Computed values

r2SCAN run on YFe₄As₂ [P4₂/mnm], point defect Si_As, site fraction 1/8 finished: electronic density of states near the Fermi level (within about 0.4 eV) = 0.485 states/eV per atom, spin polarization near E_F = -49.00 %, highest spin moment of any atom = 2.850 μB
WC run on V2CrC2 [Cmc21] finished: electronic density of states near the Fermi level (within about 0.4 eV) = 0.646 states/eV per atom
PBEsol run on TiAl2 [Cmmm], Mn substituting for Al (site 1 of 3), 1 in 24 finished: electronic density of states near the Fermi level (within about 0.4 eV) = 0.555 states/eV per atom, spin polarization near E_F = -2.97 %, highest spin moment of any atom = 2.161 μB
LDA run on WMn₄Ru [F-43m] (remark: doubtful: the average over energy may be far from the value at the Fermi level itself, and can even change the other way) finished: electronic density of states near the Fermi level (within about 0.4 eV) = 1.280 states/eV per atom
r2SCAN run on TaWMo2N4 [P-3m1], neutral Ta vacancy, 32-atom cell finished: electronic density of states near the Fermi level (within about 0.4 eV) = 0.367 states/eV per atom
HISS run on Ba4AgZn3 [Pmm2], neutral Ba vacancy (next to 7 Zn), 32-atom cell finished: electronic density of states near the Fermi level (within about 0.4 eV) = 0.784 states/eV per atom
r²SCAN+D3(BJ)-ATM+SOC run on Ba₂AuCu [Pmc2₁] finished: electronic density of states near the Fermi level (within about 0.4 eV) = 0.657 states/eV per atom
HSE06 run on gamma′-trinickel aluminide, point defect In_Al, x_In = 25% finished: electronic density of states near the Fermi level (within about 0.4 eV) = 0.269 states/eV per atom, spin polarization near E_F = 1.22 %, M_tot per cell = 4.903 μB, highest spin moment of any atom = 0.537 μB
r2SCAN run on HfZrAl [P6₃/mmc] finished: electronic density of states near the Fermi level (within about 0.4 eV) = 0.825 states/eV per atom, polycrystalline shear modulus in the Voigt-Reuss-Hill approximation = 62.98 GPa, E_VRH = 159.2 GPa, second-order elastic constant C11 = 199.6 GPa, second-order elastic constant C12 = 95.85 GPa, second-order elastic constant C13 = 55.69 GPa
LDA run on 1T'-tantalum ditelluride (remark: doubtful: a reported test of magnetic order or of stability may not show what is said of it) finished: electronic density of states near the Fermi level (within about 0.4 eV) = 0.412 states/eV per atom
mBEEF run on In2TeSe [R-3m] finished: electronic density of states near the Fermi level (within about 0.4 eV) = 0.469 states/eV per atom
HSE06 run on Ba₂AgZn₃In₄ [C222], point defect Cd_In (site 2 of 3), site fraction 1/12 finished: electronic density of states near the Fermi level (within about 0.4 eV) = 0.469 states/eV per atom
mBEEF run on Ca4MgAg [P4/mmm], Cd substituting for Ag, 1 in 4 finished: electronic density of states near the Fermi level (within about 0.4 eV) = 0.849 states/eV per atom
r²SCAN+D3(BJ)-ATM run on Sr2Pd4CuSn3 [P-4m2] finished: electronic density of states near the Fermi level (within about 0.4 eV) = 0.488 states/eV per atom
WC run on MnFeCo₂Ni₄ [P4/mmm] finished: electronic density of states near the Fermi level (within about 0.4 eV) = 1.099 states/eV per atom, spin polarization near E_F = -19.02 %, highest spin moment of any atom = 2.958 μB
r2SCAN run on Zr₅InPb₃ [P6₃/mcm], point defect Sc_Zr (7-fold site), site fraction 1/20 finished: electronic density of states near the Fermi level (within about 0.4 eV) = 0.669 states/eV per atom